Computed values

We ran DFT-HSE06 on AgCo4MnTe2Se6 (R3m) and found that its largest spin moment on one atom is 4.310 μB.
We ran DFT (LDA) on Cs2InCrI6 (Fm-3m) (remark: not the ground state) and found that its largest spin moment on one atom is 3.364 μB.
When substitutional tungsten on the aluminum site in YAP (YAlO3) (site fraction 1/8) is calculated with SCAN (remark: doubtful: differences from other cells or methods may come from unequal k-meshes, smearings or other settings), the largest spin moment on one atom is 2.072 μB.
We ran r2SCAN+rVV10 on the (1 1 1) facet of Rb2RuI6 (Fm-3m) (t_film = 12.7 Å) and found that its largest spin moment on one atom is 1.514 μB.
We ran DFT-r2SCAN on substitutional sodium on the tantalum site in Ba2LaTaO6 (R-3) (site fraction 1/4) and found that its largest spin moment on one atom is 0.437 μB.
We ran r2SCAN+rVV10 on MgMnIn4S8 (R3m) (remark: not the ground state) and found that its largest spin moment on one atom is 4.470 μB.
We ran MS1 on RbCeSe2 (R-3m) and found that its largest spin moment on one atom is 0.952 μB.
We ran M06-SX on CrTiHfN3 (P3m1) (remark: not the ground state) and found that its largest spin moment on one atom is 2.799 μB.